At the r2SCAN+rVV10 level, a film of rhombohedral Ga₂O₃(011̄2) on 4H SiC(112̄0) shows a work of separation (WoS) of 3.80 J m-2, a shortest interfacial contact distance of 1.67 Å and an interface dipole (ID) of -0.742 eV.
At the r2SCAN+rVV10 level, a film of trigonal SrSb₂O₆(112̄0) on tetragonal La₂Pd₂O₅(110) shows a work of separation (WoS) of 1.44 J m-2, a shortest interfacial contact distance of 2.47 Å and an interface dipole (ID) of 1.73 eV.
At the r2SCAN+rVV10 level, a film of cubic Rb₂Se(111) on hexagonal WSe₂(0001) shows a work of separation (WoS) of 0.246 J m-2, a shortest interfacial contact distance of 3.61 Å and an interface dipole (ID) of -1.00 eV.
According to r2SCAN+rVV10, NbOsSe₄ in bilayer form (remark: this method failed a lab check: work of separation) has a reversible work of separation per unit interface area of 0.363 J m-2.